Computed values

PBEsol gives the band of the umbrella of CH3 bonded to Si (the lower in wavenumber of 2 such; one mode per cell) at the reacting site after the step O-H* + HfCl4 → O-HfCl3* + HCl on α-cristobalite SiO2(101) with 2.4 OSiMe3 and 2.4 OH per nm² (1.6 nm² cell) (remark: not checked against measurements; one of several forms of this termination; the product may have lower forms; rough, from few k-points) an infrared band strength per cell, summed over the two in-plane axes of 59 km/mol.